First-principles data

Compound  Symmetry  Case  Functional  N(E) within ~0.4 eV of EF [states/eV per atom]
rhombohedral Ge1 Sb2 Te4  R-3m  neutral Te-on-Sb antisite defect (Te_Sb), supercell of 28 atoms  GGA-PBEsol  0.467